Simulation summary

1. SiO$_2$(101) (α-cristobalite), 4.9 nm⁻² single silanols + 2.5 nm⁻² added HF, one impact of a neutral 25 eV Ar atom, incident along the normal, aimed at a point 0.1 Å from the highest Si atom, on a line that passes 0.65 Å from F 0.4 Å above the top and 0.10 Å from Si 1.1 Å below the top, slab at 0 K, depths below the host's highest atom, negative above it: r2SCAN molecular dynamics (remark: the total energy wasn't well conserved; one trajectory, not a mean) slab kinetic energy at 1.2 fs 0.00 eV, slab kinetic energy at 7.1 fs 0.00 eV, slab kinetic energy at 13 fs 0.06 eV, slab kinetic energy at 20.4 fs 4.00 eV, slab kinetic energy at 30.8 fs 13.40 eV, slab kinetic energy at 43.4 fs 12.96 eV
2. SiC (silicon carbide) in P6$_3$mc, No. 186, oxygen substituting for carbon at a (0001) quadruple Shockley-type stacking fault, (4,4) in Zhdanov notation,, 4H polytype, Zhdanov numbers counted towards the Si face, charge 0: HSE06 on r2SCAN geometries (VASP) (remark: not checked against measurements; a lower structure may be missing) segregation energy E$_{seg}$ from a cubic site in the bulk to the site nearest the stacking-fault plane (negative values indicate attraction) 0.155 eV, E$_{seg}$ at the lowest-energy site near the fault (referenced to the cubic site in the bulk, negative means bound) -0.167 eV
3. amorphous silicon oxycarbide with 9% C and no H (modelled as Si42C10O64), reaction Si-C + HCl → Si-Cl + H-C of one molecule with one Si-C bond, at one 1.89 Å bond picked as typical, with the attacked Si bonded to 2 O and 2 C, and the leaving C to 4 Si at angles of 82°, 112° and 120° to the bond: r2SCAN on r2SCAN+rVV10 geometries (remark: not checked against measurements; the glass is a bond-switching model) pre-reaction complex (PRC) formation energy from the free gas molecule and the empty glass host -0.19 eV
4. the reaction RhO(MeCp)* → RhO* + (MeCp)* on Rh(100): rev-vdW-DF2 Rh-C bond length in the transition state (breaking bond) 2.85 Å, imaginary frequency of the transition state (magnitude, rigid slab) 85 cm⁻¹, net Bader charge of the adsorbate at the transition state -0.76 e, ZPVE correction to the forward barrier height -0.02 eV
5. amorphous Ga-Zn oxide (Ga:Zn = 2:1), O atom (neighbours Ga at 1.78 Å (which has 4 O), Ga at 1.79 Å (4 O)), defect-free, quenched sample 4, 1 eV broadening, energy scale calibrated to ZnO's measured peak: r2SCAN with half a core hole (remark: such values missed their lab check; a learned potential made the glass) O K-edge absorption onset at a cross section of 0.25 Mb 531.88 eV, O K-edge XAS centroid (528–548 eV) 538.94 eV, position of the 1st of 4 absorption peaks at the O K edge 534.4 eV, absorption peak position E$_{peak}$ at the O K edge (peak 2 of 4) 537.5 eV, O K-edge absorption peak energy (3rd of 4 peaks) 540.8 eV, location of the 4th of 4 maxima in the O K-edge absorption cross-section 545.2 eV
6. Ni2Al3 in P-3m1, interstitial P, P takes a site of Al and pushes that atom out, under 1 bar of P2, if no compound forms: r²SCAN (remark: not checked against measurements) log₁₀ solubility of P (P/host atomic ratio) at 100 °C -4.3, log₁₀ solubility of P (P/host atomic ratio) at 400 °C -4.4, log₁₀ solubility of P (P/host atomic ratio) at 800 °C -4.3
7. structural model 3 of SiO$_2$ on (001)-oriented Si, O atom (bonded to 2 Si at 1.61 Å with an angle of 140°; 3.6 Å from the defect's centre; 3.0 Å into the amorphous SiO2 from the interface) at a Si dangling bond (backed by three Si, a centre of the Pb family) with added SH (charge 0; 0.3 Å into the amorphous SiO2 from the interface) in a stack: r2SCAN ΔSCF on HSE06 geometries (remark: atoms' shifts narrowly missed their lab check; one small model of the interface) O 1s BE shift (reference: mean peak position inside the amorphous SiO$_2$, defect absent) -0.36 eV
8. third saddle point along the reaction path for Si–O bond rupture by H$_3$PO$_4$ in water-solvated Si(OH)F$_2$-OSiH$_3$ (cluster model for SiO$_2$), 6 further explicit waters, etchant at 1 mol/L, associative path; at this point: Si-O breaks: ωB97M-V/SMD//B3LYP-D4 Wiberg bond index of the Si–O bond to the leaving group 0.22, IAO net charge q(Si) of the central atom 2.01 e, leaving-oxygen IAO charge -0.86 e
9. ordered Ga$_{0.875}$Al$_{0.125}$As in F$\bar{4}$3m, No. 216, Ta$_{Al}$, an ordered alloy: HSE06 lowest thermodynamically stable charge state 0.00 e
10. Cu(110) slab with a single H-for-Cu substitution at 2.5 Å depth, H sits at the side of the vacancy, whose formation is included: RPBE on rescaled rev-vdW-DF2 geometries (remark: the same calculation in rev-vdW-DF2 missed its lab check on pure metals) substitutional formation energy of H on the Cu site relative to ½ H$_2$(g) and bulk Cu 1.23 eV, E$_{seg}$ (vs. equivalent site 3.7 Å deep, negative when this site is preferred) -0.08 eV
11. gas-phase protolysis Ni(CH2CHCH2)Cp + HN(CH3)2 → Ni(N(CH3)2)Cp + CH3CHCH2: PBE0-D3(BJ)//ωB97X-D3(BJ) (remark: the same calculation in ωB97M-V missed its lab check on transition metals' reaction enthalpies) enthalpy of reaction at 298 K 34.0 kJ mol⁻¹
12. hydrolytic Ge–O scission in aqueous acid (H$_3$O⁺) of the Ge(OH)$_3$-OSiH$_3$ cluster representing the oxide of SiGe, 2 further explicit waters, etchant at 1 mol/L, associative path: ωB97M-V/C-PCM//B3LYP-D4 (remark: this method missed its lab check; in ωB97M-V/SMD it lies below a neighboring minimum, so is no barrier from that side; probably too high, as the hydronium must stay beside the bond) Gibbs free energy of the first transition state (Ge-O bond formation and H transfer) relative to the separated reactants at 25 °C 37.2 kJ mol⁻¹
13. GaN/SiO$_2$ heterostructure formed on the polar surfaces of GaN, O vacancy (charge +2; 0.7 Å into the amorphous SiO2 from the interface at the Ga face (0001) of GaN; nearest its centre are N at 2.3 Å, Ga at 2.3 Å and Si at 2.4 Å) in a stack: PBEsol on HSE06 geometries (remark: atoms' shifts narrowly missed their lab check; one small model of the interface) defect-induced O 1s BE shift in the initial-state approximation (one atom, 2.9 Å from the defect center) 2.14 eV, defect-induced Ga 2p BE shift in the initial-state approximation (one atom, 3.0 Å from the defect center) 0.82 eV, defect-induced N 1s BE shift in the initial-state approximation (one atom, 3.0 Å from the defect center) 1.04 eV, defect-induced O 1s BE shift in the initial-state approximation (one atom, 3.1 Å from the defect center) 0.83 eV, defect-induced N 1s BE shift in the initial-state approximation (one atom, 3.1 Å from the defect center) 0.94 eV, defect-induced Ga 2p BE shift in the initial-state approximation (one atom, 3.3 Å from the defect center) 1.32 eV
14. low-density amorphous structure of InGaZnO$_4$ at 5.24 grams per cubic centimetre, Zn atom (neighbours O at 1.97, 1.99 and 1.99 Å; nearest metal Ga at 2.89 Å; 1.75 Å from the defect) at an O vacancy with one H 2.5 Å away (charge 0; as H on metal; the missing O was bonded to 1 Ga and 2 Zn; the metals nearest to the vacant site are Ga at 1.7 Å, Zn at 1.8 Å, Zn at 2.2 Å, Ga at 3.5 Å and Zn at 3.6 Å): LAK on r2SCAN geometries (remark: a learned potential made the glass; this form is never the stable one in HSE06) N$_s$↑ − N$_s$↓ in the atom's PAW sphere 0.064 electrons, n$_p$↑ − n$_p$↓ within the atomic PAW sphere 0.053 electrons, net spin of d character in the atom's projector augmented-wave sphere 0.002 electrons
15. Mg cluster with 4 atoms on Co(0001), lowest form found, unreacted with the surface: r2SCAN+rVV10 (remark: this method missed its lab check; a larger cell may hold a lower, longer shape; the program warned about an electronic state) single-atom removal energy, referenced to an isolated adatom on the surface -0.12 eV
16. europium-doped ZrO$_2$ in the polar Pca2_1 phase, Eu on 12.5% of cation sites with compensating V_O on 3.12% of O sites, stress-free, one quasi-random Zr28Eu4O62 cell, single domain, axis 1 the long one and 3 along the polarization as counted from fluorite: PBEsol (remark: not checked against measurements; a more distorted form of the stress-free polar phase is lower) stiffness matrix element C44 65 GPa, stiffness matrix element C55 62 GPa, stiffness matrix element C66 92 GPa
17. amorphous Ga-Zn oxide (Ga:Zn = 5:1), O atom (bonded to 2 Ga and 1 Zn; 3.18 Å from the defect) at an O vacancy holding one H (charge -1; as H on metal; the missing O was bonded to 2 Ga and 1 Zn; nearest metals Ga at 1.4 Å, Ga at 1.8 Å, Zn at 2.8 Å, Ga at 3.2 Å and Ga at 3.3 Å): r²SCAN (remark: such values missed their lab check; a learned potential made the glass; metals trap two of the electrons) ¹⁷O quadrupolar coupling constant C_Q 5.75 MHz, asymmetry parameter of the nuclear quadrupole interaction 0.29
18. H loss from adsorbed AlH(CH$_3$)$_2$ to give Al(CH$_3$)$_2$* and H* on the Al/Ni termination of NiAl(110) after preadsorption of 3.2 CH$_2$CHCH$_2$/nm², 0.94 nm² cell: harmonic transition-state theory on r2SCAN+rVV10//rev-vdW-DF2 (remark: the same calculation in rev-vdW-DF2 missed its lab check on clean surfaces' barriers) log10 of the forward rate coefficient in s⁻¹ at 200 °C 11.0, log10 of the forward rate coefficient in s⁻¹ at 300 °C 11.5, log10 of the forward rate coefficient in s⁻¹ at 400 °C 11.8, common logarithm of the reaction probability per surface collision from the gas phase at 300 °C, layer blocking not included 0.0
19. monoclinic hafnium oxide in P2$_1$/c, No. 14, H$_{i}$–O$_{i}$ pair, net spin 0 μB at charge +1 and 1 μB at charge 0, in a metastable form at charge 0: HSE06 + one-dimensional multiphonon theory (remark: a lower electronic state was found; one charge is never the lowest (negative U); from an extrapolated curve; other routes probably dominate; such values missed their lab check badly, and real capture can be far faster) electron capture cross-section σ$_n$ at room temperature via direct multiphonon emission, defect charge q = +1 before capture 9e-15 cm², electron capture cross-section σ$_n$ at 150 K via direct multiphonon emission, defect charge q = +1 before capture 1.4e-14 cm², electron capture cross-section σ$_n$ at 450 K via direct multiphonon emission, defect charge q = +1 before capture 7.2e-15 cm², nonradiative electron capture coefficient at room temperature, direct multiphonon emission, for a center initially in charge state +1 8.4e-08 cm³/s, thermal activation energy of σ$_n$ near 300 K, electron capture at q = +1 -0.01 eV
20. antipolar orthorhombic Pbca HfO$_2$ with 3.12% uncompensated O vacancies on the O sites, clamped to the polar phase's (111) plane at +2% biaxial strain, in its own lowest orientation, Hf32O62 cell: LDA (remark: not checked against measurements) shortest cell edge in the pseudocubic setting 5.003 Å, b$_{pc}$ (a$_{pc}$ ≤ b$_{pc}$ ≤ c$_{pc}$) 5.017 Å, longest pseudocubic lattice parameter 5.221 Å
21. Ga on Al's site near the interface of Al2O3 on GaN(0001), 2.2 Å into the amorphous Al2O3 from interface 1, the Ga face, (0001), of GaN against Al2O3, at a site bonded to 5 O: HISS (remark: one site in one model; shallow levels aren't counted; includes a wider rearrangement of the stack) stable charge state for E$_F$ from E$_V$ to E$_C$ in GaN 0.00 e
22. reaction Cu(dmap)2* → Cu(dmap)* + dmap* on Al/Cu-terminated θ-CuAl2(101), dmap: 1-dimethylamino-2-propoxide: rev-vdW-DF2 (remark: this method missed its lab check; a bond is so stretched that an adsorbate may be little more than its pieces; it probably has a faster way to split) activation energy from the adsorbed reactant 0.22 eV
23. GaN (gallium nitride), B$_{Ga}$–Fe$_{Ga}$ pair, charge +1, spin 3, about C1 symmetry, nucleus: Ga with 4 N at 1.93 to 1.94 Å, 4.49 Å from the atom with the most spin: r2SCAN on HSE06 geometries (remark: a state with opposed spins is lower; not HSE06's ground state; the isotropic part lacks core polarization; in a test radical the isotropic part was over 25% off the all-electron value) A$_{iso}$(⁶⁹Ga) -16.9 MHz, dipolar hyperfine coupling T(⁶⁹Ga) (A∥ = A$_{iso}$ + 2T) 0.25 MHz
24. Zr$_2$Al$_2$O$_7$ glass, one Kr atom, at one cell's lowest site, centred 1.58 Å from the nearest atom of the undisturbed glass, closest contact Kr to O 2.58 Å: r2SCAN on r2SCAN+rVV10 geometries (remark: not checked against measurements; a learned potential made the glass; bonds of the glass change) ΔE$_{sol}$ (free gas → dissolved state, negative if exothermic) 3.15 eV
25. Hf-substituted rutile GeO$_2$ (P42/mnm) ([Hf] = 7.5×10²⁰ cm⁻³, 2.08% of Ge sites), periodic array of neutral dopants, at the undoped r2SCAN lattice, no spin-orbit coupling: r²SCAN (remark: not checked against measurements) centroid of the Hf d resonance in the conduction band with respect to the VBM 4.82 eV, lowest energy of the hafnium d level in the conduction band, referenced to the top of the valence band 4.76 eV, Hf d-level top in the CB (relative to VBM) 5.00 eV, electron occupancy of the resonant Hf d level in the CB 0.0 %, Hf site-projected character of the CB-resonant Hf d state 42 %
26. amorphous In-Zn oxide (In:Zn = 1:3), O atom (bonded to 1 In and 3 Zn; 2.77 Å from the defect) at interstitial H (charge -1; as a hydroxyl; nearest metals Zn at 2.3 Å, Zn at 2.4 Å, Zn at 2.4 Å, In at 2.7 Å and Zn at 2.8 Å): r²SCAN (remark: not checked against measurements; a learned potential made the glass; it may ionize in a larger cell; metals trap two of the electrons, and in HSE06 such forms are almost never as stable as charge +1; includes a lasting rearrangement of the glass; without the cell's charged background, about 0.2 eV higher per unit of positive charge; with the core hole its sign may differ) initial-state O 1s core-level shift (CLS) from the mean O binding energy in the defect-free film -0.01 eV, initial-state O 1s core-level binding energy shift relative to the same atom in the defect-free structure -0.05 eV
27. amorphous Ga-Zn oxide (Ga:Zn = 1:1), O atom (bonded to 1 Ga and 3 Zn; 3.33 Å from the defect) at an O vacancy (charge 0; the missing O was bonded to 1 Ga and 3 Zn; nearest metals Zn at 1.6 Å, Zn at 1.6 Å, Zn at 1.9 Å, Ga at 2.2 Å and Ga at 3.2 Å): r²SCAN (remark: not checked against measurements; a learned potential made the glass; with the core hole its sign may differ) initial-state O 1s core-level shift (CLS) from the mean O binding energy in the defect-free film -0.23 eV, initial-state O 1s core-level binding energy shift relative to the same atom in the defect-free structure 0.10 eV
28. alpha-alumina in R$\bar{3}$c, No. 167, Y$_{Al}$–O$_{i}$ pair, charge +2, spin 1, about C1 symmetry, nucleus: Y with 8 O at 2.07 to 2.96 Å, part of the defect, 4.21 Å from the atom with the most spin: r2SCAN on HSE06 geometries (remark: the isotropic part lacks core polarization) A$_{iso}$(⁸⁹Y) -3.82 MHz, anisotropic ⁸⁹Y hyperfine parameter b (A∥ = a + 2b) -1.37 MHz
29. clean rutile SnO$_2$(110) surface, Mo atom (in F5Mo; bonded to 5 F, and to O of the surface) of reacted MoF6 (split into F5Mo (on O and Sn) and F (on Sn)), coverage 0.78 per nm²: HSE06 ΔSCF on r2SCAN+rVV10 geometries (remark: its lab check passed, but had no case like this; its calibration, in a metal, may not carry over; other products may be lower; less sure, as electrons probably drifted into a level that the hole pulls down; functionals disagree widely; less sure for a transition metal in a compound) Mo 3d5/2 BE (vs. E$_{vac}$ of the adsorbate-free surface, one-point calibration to experiment) 241.90 eV
30. the aqueous cleavage of the Ge-H bond of GeH3-H by F⁻ with NH4⁺, 3 further explicit waters, etchant at 1 mol/L, its parts already together, direct path with no adduct: ωB97M-V/SMD//B3LYP-D4 (remark: this method missed its lab check) E$_{elec}$(RC) rel. to isolated reactants -16.2 kJ mol⁻¹, electronic energy of the transition state relative to the separated reactants (Ge-F forms, Ge-H breaks and H transfer) 110.5 kJ/mol, electronic energy of the product complex relative to the isolated reactants 16.6 kJ mol⁻¹
31. parallel bilayer of CdI2-type CaCl2 midway between AbC AbC and AbC BcA stacking, sites lettered from the bottom, anions in capitals: LDA (remark: not checked against measurements) relative stacking energy (AbC AbC taken as zero) 8.88 meV per unit cell, d$_{int}$ (distance between the layers' facing atomic planes) 2.935 Å
32. Si–Ge bond oxidation in Si(OH)$_3$-GeH$_3$ (SiGe cluster model) by aqueous H$_2$SO$_5$, 3 further explicit waters, etchant at 1 mol/L, its parts already together, multistep oxidation: r2SCAN-D4/SMD//B3LYP-D4 (remark: this method missed its lab check) reactant-complex free energy at 25 °C, referenced to the free reactants 11.1 kJ mol⁻¹, G(TS1) − ΣG(isolated reactants) at 25 °C (Si–O bond formation and 2 H transfers) 58.6 kJ mol⁻¹, ΔG(separated reactants → intermediate adduct) at 25 °C 45.1 kJ mol⁻¹, Gibbs free energy of TS2 relative to separated reactants (Ge–O formation, Si–Ge cleavage, O–O cleavage and 2 H transfers, 25 °C) 43.3 kJ mol⁻¹, ΔG of the product complex vs. separated reactants (25 °C) -461.3 kJ mol⁻¹